Computed values

* LaFeSi (P4/nmm), (001) surface: DFT (r2SCAN) E_surf 0.45 J m⁻²